Crystal & Case & Theory & Remark & Substitution energy [eV] \\
\hline
chalcopyrite copper aluminum diselenide & substitutional Hg impurity at the Al site (HgAl), 1 in 8 & HSE06 hybrid DFT & doubtful: it includes the strain energy of another functional's geometry & 2.83 \\